crystal; space group; case; method; remark; net magnetic moment of the vacancy supercell relative to the pristine supercell [μB]
BaPtAl6; Imm2; neutral Ba vacancy; r2SCAN meta-GGA; -; 0.00
Nb2SiC; P63/mmc, hexagonal; neutral Si monovacancy; r2SCAN meta-GGA; -; 0.00
D023 MnPd3; I4/mmm; neutral Mn vacancy; r2SCAN meta-GGA; -; 3.9
BiCu3Se4; I-42m; neutral Cu vacancy; r2SCAN meta-GGA; -; 0.00
epsilon-Ti2N; P42/mnm; neutral N vacancy; r2SCAN meta-GGA; -; 0.00
YTi5N4; C2/m; neutral N vacancy; r2SCAN meta-GGA; -; 0.00
zinc-blende CdS; -; neutral S monovacancy; r2SCAN meta-GGA; -; 0.00
In3AsSe6; P-1, triclinic; neutral In monovacancy; r2SCAN+rVV10; -; 0.00
NbO; Pm-3m; neutral O vacancy; r2SCAN meta-GGA; -; 0.00
Bi3InS6; P21/m, monoclinic; neutral In monovacancy; r2SCAN+rVV10; -; 1
BaCuTe2; P4/nmm, tetragonal; neutral Cu monovacancy; r2SCAN+rVV10; -; 0.00
Sr2GaTaO6; I4/m; neutral O vacancy; r2SCAN meta-GGA; -; 0.00
Ga2SiSe; I-42d, tetragonal; neutral Se monovacancy; r2SCAN+rVV10; -; 0.00
Pd2HfGa; P63/mmc; neutral Hf vacancy; r2SCAN meta-GGA; -; 0.00
Zr2Au3Al4; Cmce; neutral Zr vacancy; r2SCAN meta-GGA; -; 0.00
CdSiN2; Pna21, orthorhombic; neutral N monovacancy; r2SCAN meta-GGA; unsure; 0.00
LiNiNbO4; P4322, tetragonal; neutral O monovacancy; r2SCAN+U; -; 0.00
CuHf6N4; P-3m1, trigonal; neutral N monovacancy; r2SCAN meta-GGA; -; 0.00
Au2Al2Sn; P63/mmc, hexagonal; neutral Al monovacancy; r2SCAN meta-GGA; -; 0.00
TlDySe2; R-3m, rhombohedral; neutral Se monovacancy; r2SCAN meta-GGA; 4f moments left out; 0.00
CaSnSe2; P4/mmm, tetragonal; neutral Se monovacancy; r2SCAN meta-GGA; -; 0.00
Zr3SnO8; P1, triclinic; neutral O monovacancy; r2SCAN meta-GGA; -; 0.00
LiLa2RuO6; P21/c; neutral O vacancy; r2SCAN+U; -; 2
BiAsTeSe2; R3m, rhombohedral; neutral As monovacancy; r2SCAN+rVV10; -; 0.00
Mg2CdZnS4; Pmn21, orthorhombic; neutral Zn monovacancy; r2SCAN+rVV10; -; 0.00
kesterite Ag2ZnGeSe4; -; neutral Se monovacancy; r2SCAN+rVV10; -; 0.00
MgBeSe2; I-42d, tetragonal; neutral Mg monovacancy; r2SCAN+rVV10; -; 2
Ce3Ta2N6; I4/mmm, tetragonal; neutral N monovacancy; r2SCAN meta-GGA; -; -0.35
Sr5Nb5O17; Immm, orthorhombic; neutral O monovacancy; DFT (PBEsol); -; 0.00
Pb4Zr3TiO12; Pm, monoclinic; neutral Ti monovacancy; r2SCAN meta-GGA; -; 0.00
Ni31Si12; P321; neutral Ni vacancy; r2SCAN meta-GGA; -; 0.00
Li2CeMnO4; I-4m2, tetragonal; neutral Mn monovacancy; r2SCAN+U; -; 3